Formula & Symmetry & Theory & Formation energy [eV/atom] \\
\hline
orthorhombic Ti$_{5}$Al$_{2}$Sn & #69 & r2SCAN & -0.37 \\
monoclinic Cs$_{4}$LaSc$_{3}$P$_{8}$S$_{28}$ & #5 & HSEsol & -0.99 \\
Zn2Sn2Sb3As & C2 & r2SCAN+rVV10 & -0.11 \\
orthorhombic Na$_{3}$AgS$_{2}$ & #72 & r2SCAN & -1.03 \\
tetragonal Ba$_{3}$TiS$_{5}$ & #140 & r2SCAN & -2.20 \\
Ba6MgHf(BO3)6 & R-3 & BEEF-vdW & -2.88 \\
orthorhombic Y$_{2}$CuTe & #63 & HSE06 & -0.86 \\
orthorhombic PaMnSi$_{2}$ & #63 & r2SCAN+rVV10 & -0.54 \\